Calculated properties

## HfFe3B2 in P6/mmm
DFT-r2SCAN results
density of states at the Fermi level with spin-orbit coupling: 0.46 per eV per atom
atomisation energy per atom including spin-orbit effects: 5.69 eV atom⁻¹

## FePdF6 in R-3
r2SCAN+U results
E_form: -2.02 eV atom⁻¹

## Ra3PI2 in C2/m
r2SCAN+rVV10 results
calculated VBM–CBM gap: 0.00 eV

## ordered Sr0.5Ca0.5LaIn2 in R-3m
DFT-r2SCAN results
Im ε_inter at ħω = 3 eV: 5.5
Im ε_inter at ħω = 5 eV: 5.7

## C8H20Cu3N2O14P4 in P-1
r2SCAN+rVV10 shifted to the HSE06 gap results
direct optical absorption onset E_onset at 1 μm⁻¹: 4.11 eV
calculated absorption threshold measured from the band-gap energy: 0.09 eV
direct optical absorption onset E_onset at 10 μm⁻¹: 4.18 eV
absorption coefficient at 589 nm from direct transitions: 0.00 per μm
ideal solar cell efficiency η (thickness L = 0.5 μm, direct absorption): 0.0 %

## Sc2Ru3Zn in R-3m
DFT-r2SCAN results
site-averaged Ru spin moment (incl. induced contributions): 0.53 Bohr magnetons

## C10H12Br4Cl2CuN2O in P-1
r2SCAN+rVV10 results
Bader partial charge averaged over N sites: -1.36 e
Bader partial charge averaged over H sites: 0.29 e
Bader partial charge averaged over Cu sites: 0.80 e
Bader partial charge averaged over C sites: 0.24 e
Bader partial charge averaged over O sites: -1.20 e
Bader partial charge averaged over Br sites: -0.58 e

## Y2FeNi3Ge4 in P-4m2
DFT-r2SCAN results
unscreened plasma frequency: 1.93 eV
√⟨v_F²⟩: 2.44 ×10⁵ m/s
ρ·λ: 36.6 ×10⁻¹⁶ Ω m²
ħω_p,min: 1.40 eV
maximum Drude plasma frequency: 2.15 eV
ρλ along the most favorable axis: 30.6 ×10⁻¹⁶ Ω m²